DFT results

| Compound | System | Theory | Remark | Result |
|---|---|---|---|---|
| H interstitial near the Si3N4/GaN(1-100) interface | 5.8 Å into the GaN from interface 2, bonded to 1 Ga + 1 N at charge +1, bonded to 3 Ga at charge -1 | hybrid DFT (HSE06) | one site in one model; one charge is only metastable; the H stays a proton, with its electrons on the stack's own atoms; this method missed its lab check | E(+1/0) − EV, with EV of GaN 3.52 eV; CTL (+1/0) depth below the GaN CBM -0.31 eV; Fermi level above the amorphous Si3N4 VBM at which charge states +1 and 0 have equal formation energy 2.55 eV; (+1/0) charge transition level below the CBM of amorphous Si3N4 1.89 eV |
| an N vacancy with added H near the interface of Al2O3 on GaN(0001) | 1.5 Å into the GaN from interface 1, the Ga face, (0001), of GaN against Al2O3 | hybrid DFT (HSE06) | one site in one model; one charge is only metastable; includes a wider rearrangement of the stack; its depth differs with its charge; this method missed its lab check | E(0/-1) − EV, with EV of GaN 3.51 eV; E(0/-2) − EV, with EV of GaN 3.47 eV; E(-1/-2) − EV, with EV of GaN 3.43 eV |